Relaxed structures from a DFT study of S on C's site next to interstitial O in SiC (P63mc); 4H polytype, on the quasi-cubic site of C

They can include metastable forms, forms that only their symmetry keeps from distorting, and reference structures, such as a clean host or a free molecule. Many lattices were held, and may come from another functional. Learned potentials proposed many of the starting structures, and made any amorphous part.

A supercell with the defect (79 C, 1 O, 1 S and 80 Si atoms, charge +1, net moment 1 μB), relaxed in HSE06:
161
Lattice="-6.1558 10.6622 0 7.6948 -2.6655 -10.0772 -12.3116 -5.3311 0" pbc="T T T"
Si 1.533 -2.668 -10.074
Si 3.072 -0.001 -10.074
Si -4.611 2.666 -10.076
C -3.362 -5.036 -8.403
C -6.216 -5.332 -8.197
C -7.691 -2.689 -8.19
C 1.525 -2.669 -8.183
C 4.587 -2.668 -8.189
C -4.641 -2.637 -8.189
C -1.528 -2.646 -8.184
S -9.235 0.048 -8.199
C -6.104 -0.033 -8.194
C -3.062 -0.001 -8.189
C -0.003 -0.005 -8.19
C 3.056 0 -8.185
C -7.531 2.572 -8.236
C 1.525 2.641 -8.192
C -10.881 2.653 -8.241
C -4.587 2.658 -8.183
C -1.536 2.66 -8.189
C -6.181 5.337 -8.185
C -3.1 5.333 -8.191
C -0.049 5.318 -8.196
Si -4.633 -6.175 -7.572
Si -6.15 -3.588 -7.556
Si -3.083 -3.475 -7.555
Si -4.577 -0.895 -7.552
Si -1.529 -0.885 -7.556
Si 1.529 -0.894 -7.557
Si 4.593 -0.888 -7.558
Si -0.017 1.748 -7.559
Si -3.063 1.77 -7.557
Si -1.584 4.431 -7.56
Si -3.096 7.11 -7.558
Si -0.038 7.105 -7.566
Si -0.011 -3.55 -7.543
Si -7.48 -1.013 -7.473
Si -6.083 1.719 -7.55
Si 3.072 1.765 -7.547
Si -9.22 2.23 -7.467
Si 1.321 4.323 -7.478
Si -4.617 4.434 -7.55
Si -7.531 4.299 -7.431
O -9.141 3.913 -7.241
C -7.712 -6.215 -5.661
C -3.071 -3.561 -5.669
C -9.237 -3.546 -5.658
C -6.164 -3.55 -5.659
C -4.607 -0.899 -5.658
C -1.537 -0.891 -5.661
C 1.534 -0.884 -5.661
C -12.315 1.779 -5.671
C -6.136 1.757 -5.652
C -3.073 1.77 -5.665
C -0.001 1.776 -5.666
C -4.595 4.44 -5.655
C -1.536 4.441 -5.669
C -3.079 7.109 -5.662
C -10.788 -0.894 -5.644
C -7.678 -0.892 -5.639
C -9.226 1.805 -5.638
C -10.834 4.483 -5.632
C -7.576 4.454 -5.557
C -6.146 7.111 -5.648
Si -9.232 0.022 -5.051
Si -1.539 8.002 -5.051
Si -6.182 -5.319 -5.015
Si -7.692 -2.677 -5.021
Si -4.613 -2.677 -5.036
Si -1.537 -2.67 -5.043
Si -6.128 -0.002 -5.012
Si -3.071 -0.003 -5.036
Si -0.003 0.002 -5.043
Si 3.072 0.004 -5.044
Si -10.792 2.7 -5.03
Si -7.656 2.665 -4.991
Si -4.604 2.662 -5.033
Si -1.543 2.664 -5.047
Si 1.535 2.652 -5.022
Si -9.222 5.317 -5.046
Si -6.096 5.35 -4.983
Si -3.065 5.333 -5.045
Si -0.016 5.349 -5.033
Si -4.612 8.004 -5.044
C -9.233 -5.319 -3.156
C -12.313 0.01 -3.158
C -9.233 0.006 -3.166
C -0.003 0.009 -3.156
C -13.841 2.667 -3.161
C -1.548 2.665 -3.167
C -3.067 5.33 -3.157
C -7.703 7.993 -3.158
C -10.778 -2.664 -3.144
C -7.695 -2.663 -3.147
C -4.618 -2.669 -3.147
C -6.152 -0.004 -3.135
C -3.081 -0.002 -3.15
C -10.775 2.672 -3.142
C -7.685 2.659 -3.119
C -4.615 2.664 -3.146
C -12.323 5.339 -3.131
C -9.227 5.33 -3.149
C -6.134 5.339 -3.113
C -4.612 8.001 -3.143
Si -15.364 3.569 -2.562
Si -6.176 8.896 -2.561
Si -10.772 -4.444 -2.517
Si -7.692 -4.434 -2.514
Si -12.331 -1.767 -2.547
Si -9.229 -1.768 -2.533
Si -6.154 -1.78 -2.512
Si -3.083 -1.777 -2.522
Si -13.847 0.893 -2.527
Si -10.772 0.894 -2.524
Si -7.692 0.884 -2.509
Si -4.614 0.889 -2.512
Si -1.547 0.895 -2.528
Si -12.309 3.562 -2.517
Si -9.231 3.556 -2.517
Si -6.147 3.554 -2.506
Si -3.078 3.553 -2.524
Si -10.77 6.217 -2.519
Si -7.692 6.219 -2.522
Si -4.6 6.206 -2.538
C -12.352 -1.761 -0.676
C -15.363 3.562 -0.664
C -6.18 8.893 -0.665
C -10.766 -4.447 -0.612
C -9.228 -1.767 -0.649
C -6.162 -1.779 -0.617
C -13.851 0.889 -0.632
C -10.773 0.886 -0.625
C -7.697 0.885 -0.619
C -4.623 0.89 -0.618
C -1.553 0.895 -0.64
C -12.309 3.554 -0.619
C -9.233 3.553 -0.622
C -6.157 3.554 -0.615
C -3.091 3.558 -0.63
C -13.839 6.227 -0.628
C -10.769 6.219 -0.622
C -7.697 6.218 -0.625
C -4.61 6.202 -0.64
C -9.239 8.886 -0.624
Si -4.616 8.003 -0.306
Si -10.794 -2.633 -0.093
Si -7.708 -2.666 -0.006
Si -15.377 -0.007 -0.01
Si -12.314 -0.004 -0.008
Si -9.236 -0.001 0.001
Si -3.086 0.002 -0.001
Si -0.023 0.012 -0.014
Si -13.836 2.652 -0.014
Si -10.769 2.661 -0.003
Si -7.699 2.661 -0.003
Si -1.556 2.667 -0.004
Si -15.358 5.335 -0.012
Si -9.238 5.326 -0.003
Si -6.168 5.326 -0.013
Si -10.781 7.994 -0.005
Si -7.712 7.988 -0.016
